{"compound": "tetragonal Mg2AgBi", "space_group": "P4/mmm, tetragonal", "method": "r2SCAN meta-GGA", "average QTAIM charge of Mg [e]": 1.50, "average QTAIM charge of Ag [e]": -1.29, "average QTAIM charge of Bi [e]": -1.70}
{"compound": "tetragonal Zn7Al", "space_group": "I4/mmm, tetragonal", "method": "r2SCAN meta-GGA", "average QTAIM charge of Zn [e]": -0.11, "average QTAIM charge of Al [e]": 0.75}
{"compound": "cubic Sr3Co4Sn4", "space_group": "I-43m, cubic", "method": "r2SCAN meta-GGA", "average QTAIM charge of Sr [e]": 1.32, "average QTAIM charge of Co [e]": -0.26, "average QTAIM charge of Sn [e]": -0.73}
{"compound": "orthorhombic LaYAg3", "space_group": "Cmcm, orthorhombic", "method": "r2SCAN meta-GGA", "average QTAIM charge of La [e]": 1.48, "average QTAIM charge of Y [e]": 1.57, "average QTAIM charge of Ag [e]": -1.01}
{"compound": "Ca2YTe3", "space_group": "Immm", "method": "r2SCAN+rVV10", "average QTAIM charge of Ca [e]": 1.42, "average QTAIM charge of Y [e]": 1.73, "average QTAIM charge of Te [e]": -1.53}
{"compound": "Cs3ZrOF5", "space_group": "I4mm", "method": "r2SCAN meta-GGA", "average QTAIM charge of Cs [e]": 0.91, "average QTAIM charge of Zr [e]": 2.72, "average QTAIM charge of O [e]": -1.31, "average QTAIM charge of F [e]": -0.83}
{"compound": "tetragonal Ta2Sn", "space_group": "I4/mmm, tetragonal", "method": "r2SCAN meta-GGA", "average QTAIM charge of Ta [e]": 0.25, "average QTAIM charge of Sn [e]": -0.50}
{"compound": "Li2UAt6", "space_group": "P-31m", "method": "r2SCAN+rVV10", "average QTAIM charge of Li [e]": 0.90, "average QTAIM charge of U [e]": 1.86, "average QTAIM charge of At [e]": -0.61}
{"compound": "SrCa", "space_group": "P4/mmm", "method": "r2SCAN meta-GGA", "average QTAIM charge of Sr [e]": 0.79, "average QTAIM charge of Ca [e]": -0.79}
{"compound": "cubic Ba2DyBiO6", "space_group": "Fm-3m, cubic", "method": "r2SCAN meta-GGA", "average QTAIM charge of Ba [e]": 1.60, "average QTAIM charge of Dy [e]": 2.17, "average QTAIM charge of Bi [e]": 2.62, "average QTAIM charge of O [e]": -1.33}
{"compound": "Ho2Ni12P7", "space_group": "P-6", "method": "r2SCAN meta-GGA", "average QTAIM charge of Ho [e]": 1.63, "average QTAIM charge of Ni [e]": 0.10, "average QTAIM charge of P [e]": -0.64}
{"compound": "tetragonal La2TiPt3Ga4", "space_group": "P-4m2, tetragonal", "method": "r2SCAN meta-GGA", "average QTAIM charge of La [e]": 1.61, "average QTAIM charge of Ti [e]": 1.22, "average QTAIM charge of Pt [e]": -1.54, "average QTAIM charge of Ga [e]": 0.05}
{"compound": "cubic MgCoNiAl", "space_group": "F-43m, cubic", "method": "r2SCAN meta-GGA", "average QTAIM charge of Mg [e]": 1.59, "average QTAIM charge of Co [e]": -1.43, "average QTAIM charge of Ni [e]": -1.62, "average QTAIM charge of Al [e]": 1.46}
{"compound": "monoclinic ScPt2Sn2", "space_group": "P21/m, monoclinic", "method": "r2SCAN meta-GGA", "average QTAIM charge of Sc [e]": 1.67, "average QTAIM charge of Pt [e]": -1.39, "average QTAIM charge of Sn [e]": 0.56}
{"compound": "orthorhombic Ag3PtF8", "space_group": "C222, orthorhombic", "method": "r2SCAN meta-GGA", "average QTAIM charge of Ag [e]": 0.97, "average QTAIM charge of Pt [e]": 2.01, "average QTAIM charge of F [e]": -0.62}
{"compound": "Fr6NiSi2O8", "space_group": "P-1", "method": "r2SCAN+U", "average QTAIM charge of Fr [e]": 0.85, "average QTAIM charge of Ni [e]": 0.95, "average QTAIM charge of Si [e]": 3.27, "average QTAIM charge of O [e]": -1.58}
{"compound": "orthorhombic La3Cu9Ga2", "space_group": "Immm, orthorhombic", "method": "r2SCAN meta-GGA", "average QTAIM charge of La [e]": 1.44, "average QTAIM charge of Cu [e]": -0.46, "average QTAIM charge of Ga [e]": -0.09}
{"compound": "hexagonal ScCu6Ga4", "space_group": "P-6m2, hexagonal", "method": "r2SCAN meta-GGA", "average QTAIM charge of Sc [e]": 1.58, "average QTAIM charge of Cu [e]": -0.23, "average QTAIM charge of Ga [e]": -0.05}
{"compound": "tetragonal TiPdPt14", "space_group": "P4/mmm, tetragonal", "method": "r2SCAN meta-GGA", "average QTAIM charge of Ti [e]": 1.71, "average QTAIM charge of Pd [e]": 0.18, "average QTAIM charge of Pt [e]": -0.14}
{"compound": "LaCuS2", "space_group": "Pnma", "method": "r2SCAN meta-GGA", "average QTAIM charge of La [e]": 1.90, "average QTAIM charge of Cu [e]": 0.50, "average QTAIM charge of S [e]": -1.20}
{"compound": "orthorhombic BaPbMnSe3", "space_group": "Cmcm, orthorhombic", "method": "r2SCAN+rVV10", "average QTAIM charge of Ba [e]": 1.46, "average QTAIM charge of Pb [e]": 0.95, "average QTAIM charge of Mn [e]": 1.03, "average QTAIM charge of Se [e]": -1.15}
{"compound": "cubic Mn4GeSe8", "space_group": "F-43m, cubic", "method": "r2SCAN meta-GGA", "average QTAIM charge of Mn [e]": 1.17, "average QTAIM charge of Ge [e]": 0.86, "average QTAIM charge of Se [e]": -0.69}
{"compound": "WNiP2", "space_group": "P63/mmc", "method": "r2SCAN meta-GGA", "average QTAIM charge of W [e]": 1.05, "average QTAIM charge of Ni [e]": 0.22, "average QTAIM charge of P [e]": -0.63}
{"compound": "rhombohedral LaIrZn2", "space_group": "R3m, rhombohedral", "method": "r2SCAN meta-GGA", "average QTAIM charge of La [e]": 1.48, "average QTAIM charge of Ir [e]": -1.50, "average QTAIM charge of Zn [e]": 0.01}